Computed values

Within TM, the Al(Ga) defect in rhombohedral Ga2Pt3Mg2 (#166) (1 in 14) (remark: doubtful: it includes the strain energy of another functional's geometry) is found to have a substitution energy of -0.47 eV.
Within BLYP, the As(Rh) defect in hexagonal Rh3W (#194) (1 in 18) (remark: doubtful: it includes the strain energy of another functional's geometry) is found to have a substitution energy of 1.75 eV.
Mg2TiPd9 (P4/mmm) was studied in AM05, where its electronic density of states near the Fermi level (within about 0.4 eV) equals 0.850 states/eV per atom.
triclinic Fe4AsPO11 (#1) was studied in SevenNet-l3i5 (machine-learned potential) (remark: not the ground state), where its bulk modulus B_0 equals 107 GPa.
As substituting for Sb in LaAuSb (P63/mmc) (1 in 12) was studied in vdW-DF2 (remark: doubtful: it includes the strain energy of another functional's geometry), where its substitution energy equals -0.08 eV.
Within r²SCAN+D3(BJ), the Ta(Te)[0] defect (2-fold site) in orthorhombic TaTe5 (#63) (36-atom cell, Ta-rich) (remark: doubtful) is found to have a formation energy of 1.29 eV.
Within HSEsol, N substituting for C (next to 6 Ti) in Ti2W2AlC3 (P-6m2) (16.7% N) is found to have an electronic density of states near the Fermi level (within about 0.4 eV) of 0.408 states/eV per atom.
Within DFT-HSE06, a slab model of the (110) surface of ZnCoIr2 (about 8 Å thick, with Ru for the outermost Co) is found to have a calculated band gap E_g of 0.00 eV.
A neutral Sb-on-Fe antisite in BaFe4Sb12 (Im-3) (34-atom cell) was studied in DFT-r2SCAN, where its mean radial displacement of the defect's first coordination shell (positive outward) equals 0.322 angstrom and its largest displacement magnitude among host-lattice atoms equals 0.329 angstrom.
orthorhombic BaMnF4 (barium manganese fluoride) (#36) was studied in DFT-HSE06 (remark: not the ground state; doubtful: two programs disagree under PBEsol), where its calculated band gap E_g equals 4.33 eV.
Within HSE12, CrB-type strontium monogermanide is found to have an electronic density of states near the Fermi level (within about 0.4 eV) of 0.251 states/eV per atom.
The Au(i)[0] defect in tetragonal Al4AuPt3Y2 (#115) (30-atom cell, from the pure elements) was studied in DFT (LDA) (remark: doubtful: it includes the strain energy of another functional's geometry), where its formation energy equals 0.68 eV.